tetragonal Au4SnSb (P4mm) was studied in SevenNet-l3i5 (machine-learned potential) (remark: doubtful: it relaxed to a cell whose proportions differ from the given one's by over 8%), where its lowest optical-branch frequency at the BZ center (negative for an imaginary mode) equals 34.04 cm⁻¹.